At the r²SCAN level, GdLu3O6 in Ibca shows a ρ of 9.00 g/cc, a decomposition energy ΔE_d (compound minus competing phases) of 9 meV per atom and an E_coh of 7.22 eV per atom.